DFT results

OH-terminated a-MoO3 (4.1 OH/nm²) as a model for molybdenum native oxide, reaction O-H* + MoCl5 → O-MoCl4* + HCl at a full inhibitor layer of (dimethylamino)trimethylsilane (bound by SiMe3(NMe2) + H* → SiC3H9* + C2H7N; 2.7 per nm²), less one molecule per cell,, at a gas pressure of 10 Pa, in a 1.46 nm² simulation cell / transition-state theory on optB88-vdW//r2SCAN+rVV10 (remark: not checked against measurements; from a constrained structure, not a true saddle; one patch of a glass that a learned potential made; the products lie above the transition state; with estimated vibrations) / log10 of the net rate per site in s⁻¹, ignoring competing reactions (250 °C): 4.1 / log10 of the net rate per site in s⁻¹, ignoring competing reactions (400 °C): 3.7 / log10 of the net rate per site in s⁻¹, ignoring competing reactions (550 °C): 3.2
amorphous Al2O3 with 7.2 OH per nm², reaction [C6H5N]H* + InCp → [C6H5N]In* + CpH (InCp = (cyclopentadienyl)indium) at a full inhibitor layer of aniline (bound by aniline + OH* → C6H6N* + H2O; 4.5 per nm²), 1.11 nm² cell, gas at 10 Pa / transition-state theory on rev-vdW-DF2//r2SCAN+rVV10 (remark: not checked against measurements; from a constrained structure, not a true saddle; one patch of a glass that a learned potential made; the final products' energy is unknown; the slab has a lower form; with estimated vibrations) / log10 of the net rate per site in s⁻¹, ignoring competing reactions (150 °C): -41.6 / log10 of the net rate per site in s⁻¹, ignoring competing reactions (250 °C): -33.6 / log10 of the net rate per site in s⁻¹, ignoring competing reactions (350 °C): -28.1
bare W(110) slab, reaction [C4H9S]* + Si(OH)(OtBu)3 → OH* + [C4H9S]Si(OtBu)3 (Si(OH)(OtBu)3 = tris(tert-butoxy)(hydroxy)silane) at a full inhibitor layer of butanethiol (bound by BuSH → C4H9S* + ½ H2; 6.1 per nm²), less one molecule per cell,, at a gas pressure of 10 Pa, in a 1.48 nm² simulation cell / transition-state theory on rev-vdW-DF2//r2SCAN+rVV10 (remark: not checked against measurements; a surface atom is drawn up, over an unknown barrier; an inhibitor lifts off the surface, over an unknown barrier; from a constrained structure, not a true saddle; the final products' energy is unknown; the reference layer relaxed to a lower form; with estimated vibrations) / log10 of the net rate per site in s⁻¹, ignoring competing reactions (150 °C): -106.7 / log10 of the net rate per site in s⁻¹, ignoring competing reactions (250 °C): -87.2 / log10 of the net rate per site in s⁻¹, ignoring competing reactions (350 °C): -73.9
bare TiN(100), reaction [C4H9S]* + Y(MeCp)3 → MeCp* + [C4H9S]Y(MeCp)2 (Y(MeCp)3 = tris(methylcyclopentadienyl)yttrium) at a full inhibitor layer of butanethiol (bound by BuSH → C4H9S* + ½ H2; 5.6 per nm²), 1.78 nm² cell, gas at 10 Pa / transition-state theory on rev-vdW-DF2//r2SCAN+rVV10 (remark: not checked against measurements; an inhibitor lifts off the surface, over an unknown barrier; from a constrained structure, not a true saddle; its electronic state is in doubt; the final products' energy is unknown; the reference layer relaxed to a lower form; with estimated vibrations) / log10 of the net rate per site in s⁻¹, ignoring competing reactions (150 °C): -58.0 / log10 of the net rate per site in s⁻¹, ignoring competing reactions (250 °C): -47.1 / log10 of the net rate per site in s⁻¹, ignoring competing reactions (350 °C): -39.7